| crystal | case | method | remark | ¹⁷O NMR quadrupolar coupling parameter C_Q [MHz] |
|---|---|---|---|---|
| low-density amorphous InGaZnO<sub>4</sub> (5.53 g/cm³) | O atom (bonded to 1 In and 2 Ga; 3.82 Å from the defect) at interstitial H (charge -1; as H on metal; nearest metals In at 1.9 Å, In at 2.0 Å, In at 3.6 Å, In at 3.7 Å and In at 3.7 Å) | HSE06 on r2SCAN geometries | such values missed their lab check; a learned potential made the glass; usually not the lowest form at this charge | 5.75 |